Computed values

Within r²SCAN+rVV10, the reaction AlHMe2 → C2H6Al* + H* (by C-H scission, on the surface's metal atoms; AlHMe2 = hydridodimethylaluminium) at a full inhibitor layer of butanethiol (bound by BuSH → C4H9S* + ½ H2; 5.6 per nm²) on clean (100) surface of TiN (1.78 nm² surface unit cell) (remark: not checked against measurements; an unconfirmed saddle; other bonds change too; the inhibitors move aside, over an unknown barrier; the reference layer relaxed to a lower form) is found to have a transition-state level, with the zero of energy at the separated reactants of 1.67 eV and a ΔE_TS, inhibited minus uninhibited surface, each at its best site of 2.41 eV.

Within rev-vdW-DF2//r²SCAN+rVV10, the reaction O-H* + Al(iBu)3 → O-Al(iBu)2* + isobutane (Al(iBu)3 = triisobutylaluminium) at a full inhibitor layer of (dimethylamino)trimethylsilane (bound by SiMe3(NMe2) + H* → SiC3H9* + C2H7N; 0.7 per nm²) on model SiOCH: methylated a-SiO2, 2.8 Si-CH3 nm⁻², 1.4 OH nm⁻² (1.45 nm² surface unit cell) (remark: not checked against measurements; one patch of a glass that a learned potential made; the slab may have a lower form) is found to have a transition-state level, with the zero of energy at the separated reactants of 0.72 eV, a surface reaction barrier starting from the adsorbed state of 1.52 eV, a ΔE_TS, inhibited minus uninhibited surface, each at its best site of 1.61 eV, a reaction energy with the products still adsorbed, referenced to the separated reactants of -1.66 eV and a reaction energy to the fully separated products, referenced to the separated reactants of -1.33 eV.

The reaction HfCp(OMe)3 → C8H13HfO3* + H* (by C-H scission; HfCp(OMe)3 = (cyclopentadienyl)trimethoxohafnium) at a full inhibitor layer of butanethiol (bound by BuSH → C4H9S* + ½ H2; 6.1 per nm²), less one molecule per cell, on bare W(110) (1.48 nm² cell) was studied in r²SCAN+rVV10 (remark: not checked against measurements; an unconfirmed saddle; the inhibitors move aside, over an unknown barrier; the reference layer relaxed to a lower form), where its transition-state level, with the zero of energy at the separated reactants equals 1.27 eV, its surface reaction barrier starting from the adsorbed state equals 2.00 eV and its ΔE_TS, inhibited minus uninhibited surface, each at its best site equals 4.56 eV.

The reaction Si(NCO)4 → Si(NCO)3* + NCO* at a full inhibitor layer of aniline (bound by aniline → C6H6N* + ½ H2; 5.4 per nm²), less one molecule per cell, on bare Cu(111) (1.48 nm² cell) was studied in rev-vdW-DF2//r²SCAN+rVV10 (remark: not checked against measurements; a higher saddle may lie on the way; a surface atom is drawn up, over an unknown barrier; an unconfirmed saddle), where its transition-state level, with the zero of energy at the separated reactants equals 2.39 eV, its surface reaction barrier starting from the adsorbed state equals 2.80 eV and its ΔE_TS, inhibited minus uninhibited surface, each at its best site equals 1.80 eV.

The reaction O-[C4H12NSi]* + Hf(OiPr)4 → O-Hf(OiPr)3* + [C4H12NSi]OiPr (Hf(OiPr)4 = tetraisopropoxohafnium) at a full inhibitor layer of bis(dimethylamino)dimethylsilane (bound by SiMe2(NMe2)2 + H* → SiC4H12N* + C2H7N; 1.7 per nm²), less one molecule per cell, on amorphous HfO2 surface with an OH density of 6.7 nm⁻² (1.19 nm² surface unit cell) was studied in HSE06-D3(BJ)//r²SCAN+rVV10 (remark: not checked against measurements; one patch of a glass that a learned potential made), where its transition-state level, with the zero of energy at the separated reactants equals -0.37 eV, its reaction energy with the products still adsorbed, referenced to the separated reactants equals -1.27 eV and its reaction energy to the fully separated products, referenced to the separated reactants equals -0.25 eV.

The reaction RuO4 → RuO4* (between the inhibitors) at a full inhibitor layer of butanoic acid (bound by nPrCOOH → C4H7O2* + ½ H2; 6.3 per nm²), less one molecule per cell, on pristine Ru(0001) (1.57 nm² surface unit cell) was studied in rev-vdW-DF2//r²SCAN+rVV10 (remark: not checked against measurements; the inhibitors move aside, over an unknown barrier; the top may be a constrained point on the way into the layer), where its transition-state level, with the zero of energy at the separated reactants equals 0.02 eV.

Within rev-vdW-DF2//r²SCAN+rVV10, the reaction [C5H7O2]* + CoCp(CO)2 → [C5H7O2]Co(C5H5)(CO)* + CO (CoCp(CO)2 = dicarbonyl(cyclopentadienyl)cobalt) at a full inhibitor layer of acetylacetone (enol) (bound by Hacac → C5H7O2* + ½ H2; 2.7 per nm²), less one molecule per cell, on pristine Co(0001) (1.47 nm² surface unit cell) (remark: not checked against measurements; from a constrained structure, not a true saddle) is found to have a transition-state level, with the zero of energy at the separated reactants of -0.91 eV and a surface reaction barrier starting from the adsorbed state of 1.20 eV.

The reaction MoF6 → MoF4* + F* + F* at a full inhibitor layer of trimethoxy(propyl)silane (bound by Si(nPr)(OMe)3 → SiC5H13O2* + CH2O* + ½ H2; 2.0 per nm²) on pristine Mo(110) (1.54 nm² surface unit cell) was studied in r²SCAN+rVV10 (remark: not checked against measurements; the inhibitors move aside, over an unknown barrier; the top may be a constrained point on the way into the layer), where its transition-state level, with the zero of energy at the separated reactants equals -1.88 eV.